Within r2SCAN, EuNpO3 (space group Pnma) is found to have a saturation magnetization of 1.50 T.
FeNi12In3 (space group P4/mmm) was studied in r2SCAN, where its saturation magnetization equals 0.49 T and its degree of spin polarisation at the Fermi energy equals -57 %.
Within r2SCAN+U+rVV10, CsCo2RhCl8 (space group R-3) is found to have a saturation magnetization of 0.24 T.
ScZrFeNi (space group F-43m) was studied in r2SCAN, where its saturation magnetization equals 0.21 T and its degree of spin polarisation at the Fermi energy equals 39 %.
CrFe14Ir (space group Cmmm) was studied in r2SCAN, where its saturation magnetization equals 2.11 T and its degree of spin polarisation at the Fermi energy equals -19 %.
PuBr4 (space group C2/c) was studied in r2SCAN+rVV10, where its saturation magnetization equals 0.27 T.
Ra2LaPtO6 (space group Fm-3m) was studied in r2SCAN, where its saturation magnetization equals 0.072 T and its degree of spin polarisation at the Fermi energy equals -100 %.
NaUVO5 (space group C2/c) was studied in r2SCAN+U, where its saturation magnetization equals 0.20 T.
UPu5P6 (space group C2/m) was studied in r2SCAN, where its saturation magnetization equals 1.14 T and its degree of spin polarisation at the Fermi energy equals 79 %.
Fe6CoRu (space group R-3m) was studied in r2SCAN, where its saturation magnetization equals 2.31 T and its degree of spin polarisation at the Fermi energy equals -34 %.
Within r2SCAN, Cs3Pu(PO4)2 (space group C2/m) is found to have a saturation magnetization of 0.23 T.
La2Ni15In2 (space group R-3m) was studied in r2SCAN, where its saturation magnetization equals 0.27 T and its degree of spin polarisation at the Fermi energy equals -44 %.
Within r2SCAN, AlMo4Te4Se4 (space group F-43m) is found to have a saturation magnetization of 0.037 T.
Sr2Eu2Sb2O (space group I4/mmm) was studied in r2SCAN+rVV10, where its saturation magnetization equals 0.80 T and its degree of spin polarisation at the Fermi energy equals 95 %.
Mn2Co3Ge (space group Cmmm) was studied in r2SCAN, where its saturation magnetization equals 1.57 T and its degree of spin polarisation at the Fermi energy equals 34 %.
Within r2SCAN+U, K5Pu3O12 (space group P-62m) is found to have a saturation magnetization of 0.17 T and a degree of spin polarisation at the Fermi energy of 100 %.